Calculated properties

Formula  Symmetry  Theory  Remark  Mean atomic volume [Å³/atom]
Co$_{4}$NiPtGa$_{6}$  No. 139  SevenNet-0 (machine-learned potential)  doubtful: it relaxed to a cell whose proportions differ from the given one's by over 8%  12.6
PdAu$_{2}$In  No. 225  r2SCAN-L  -  18.0
ordered Ge$_{0.125}$Si$_{0.875}$  No. 25  DFT (PBEsol)  -  20.3
CoCu$_{8}$  No. 139  PET-OMat-S (machine-learned potential)  -  11.7